DFT results

* CGeSi2 [No. 156], (11-20) surface plane, 5.1 Å thick film: GGA-PBE average DOS within approximately ±0.2 eV of the Fermi level 0.465 states/eV per atom
* HfO4W [No. 65], (010) surface plane, 10.4 Å thick film: GGA-PBEsol average DOS within approximately ±0.2 eV of the Fermi level 0.669 states/eV per atom
* α-CTa2 [No. 164], (10-10) surface plane, 13.4 Å thick film: GGA-PBE average DOS within approximately ±0.2 eV of the Fermi level 0.629 states/eV per atom
* Mg2NiZnSn2 [R3m], (11-20) surface, 8.7 Å film: DFT-LDA average DOS within approximately ±0.2 eV of the Fermi level 0.504 states/eV per atom
* ordered Hf0.5Ti1.5N [No. 38], (010) surface plane, 7.0 Å thick film: GGA-PBE average DOS within approximately ±0.2 eV of the Fermi level 0.839 states/eV per atom
* CoNiSi4 [R-3m], (11-20) surface, 3.8 Å film: rev-vdW-DF2 average DOS within approximately ±0.2 eV of the Fermi level 0.498 states/eV per atom
* AsBi, (100)-oriented slab, ~11 Å thick, outermost As replaced by Sb: GGA-PBE (remark: doubtful) average DOS within approximately ±0.2 eV of the Fermi level 0.114 states/eV per atom
* Ti2AgIn [P4mm], (110) surface, 9.3 Å film: revPBE average DOS within approximately ±0.2 eV of the Fermi level 1.170 states/eV per atom
* CoNiSi [No. 62], (100) surface plane, 9.8 Å thick film: GGA-PBE average DOS within approximately ±0.2 eV of the Fermi level 1.000 states/eV per atom
* ordered Si1.5Ge0.5C [No. 119], (100) surface plane, 9.8 Å thick film: PBEsol+D3(BJ) average DOS within approximately ±0.2 eV of the Fermi level 0.130 states/eV per atom
* ordered Ta0.5Nb0.5N [No. 187]: GGA-PBE (remark: doubtful) average DOS within approximately ±0.2 eV of the Fermi level 0.064 states/eV per atom
* Au2La [No. 191]: r2SCAN meta-GGA average DOS within approximately ±0.2 eV of the Fermi level 0.755 states/eV per atom, ⟨v_F⟩ 4.859 10⁵ m/s
* PdNiGeSi [Pmn21], (100) surface, 8.4 Å film: r2SCAN meta-GGA average DOS within approximately ±0.2 eV of the Fermi level 0.419 states/eV per atom
* AlCrMnSb [No. 4]: GGA-PBEsol average DOS within approximately ±0.2 eV of the Fermi level 0.766 states/eV per atom, spin polarisation in the vicinity of the Fermi level 5.20 %, largest atomic spin magnetic moment 2.084 μ_B
* IrSn2 [No. 225], (111) surface plane, 3.7 Å thick film: GGA-PBEsol average DOS within approximately ±0.2 eV of the Fermi level 0.405 states/eV per atom
* NbMo [Cmmm]: AM05 average DOS within approximately ±0.2 eV of the Fermi level 0.599 states/eV per atom, ⟨v_F⟩ 7.956 10⁵ m/s
* L10 FeNi, (110) surface plane, 8.7 Å thick film: GGA-PBEsol average DOS within approximately ±0.2 eV of the Fermi level 0.871 states/eV per atom, spin polarisation in the vicinity of the Fermi level -60.33 %, largest atomic spin magnetic moment 2.910 μ_B
* ordered In0.5Ga0.5Bi [No. 137], (001) surface plane, 4.9 Å thick film: rSCAN (remark: doubtful) average DOS within approximately ±0.2 eV of the Fermi level 0.332 states/eV per atom
* TiMoN2 [P-6m2], (11-20) surface, 5.7 Å film: GGA-PBE average DOS within approximately ±0.2 eV of the Fermi level 0.702 states/eV per atom
* Ag2LaMg, (110)-oriented slab, ≈10-Å-thick layer, indices in the ordered crystal's lattice basis: r2SCAN meta-GGA average DOS within approximately ±0.2 eV of the Fermi level 0.740 states/eV per atom
* AgInSn [No. 156], (11-20) surface plane, 8.7 Å thick film: WC average DOS within approximately ±0.2 eV of the Fermi level 0.361 states/eV per atom
* L12 LaPd3 [Pm-3m], (111) surface, 9.6 Å film: GGA-PBEsol average DOS within approximately ±0.2 eV of the Fermi level 0.344 states/eV per atom
* B1 CSi, (001) surface plane, 8.1 Å thick film: GGA-PBE average DOS within approximately ±0.2 eV of the Fermi level 0.299 states/eV per atom
* MoRuSi [F-43m]: r2SCAN+rVV10 average DOS within approximately ±0.2 eV of the Fermi level 0.152 states/eV per atom, ⟨v_F⟩ 3.387 10⁵ m/s